We ran RPBE + dilute-defect thermodynamics on Ni$_{5}$Al$_{3}$ (Cmmm) (Ni-rich by 0.2 at.%, lattice parameter a smaller than b) (remark: the same calculation in r2SCAN missed its lab check on diffusion in compounds; a lower path may exist; a lower form of the defect may exist) and found that its effective activation energy at 300 °C of diffusion by the Ni antisite-vacancy pair, formation plus migration (along a) is 2.95 eV.